Simulation summary

## Hf<sub>2</sub>GeSiO<sub>8</sub> in P-4m2, +1% equibiaxial strain in (001)
HSE06@PBE results
computed smallest direct gap: 4.865 eV

## Sn2SeTe in Pmn21
TASK results
computed smallest direct gap: 1.411 eV

## Ag<sub>2</sub>POF<sub>5</sub> in Imm2
mBJ results
computed smallest direct gap: 4.934 eV

## Pb<sub>3</sub>Mg<sub>2</sub>Se<sub>5</sub> in R-3m, (11-20) in-plane biaxial strain of +2%, no out-of-plane cell relaxation
LDA results
computed smallest direct gap: 0.702 eV